Simulation summary

Formula  Space group  System  Theory  Decrease in step formation energy per step period upon structural relaxation [meV]  Additional missing neighbours per period along the step compared with the terraces (within 2.92 Å)  Periodicity L along the step direction [Å]  Height difference between adjacent terraces [Å]
Co  P63/mmc  open step along [1-100] on the (0001) surface, unreconstructed, one layer high, from the vicinal (1 1 -2 10) surface with terraces 6.1 Å wide, mean of two alternating steps  GGA-PBEsol  81  4  4.25  1.98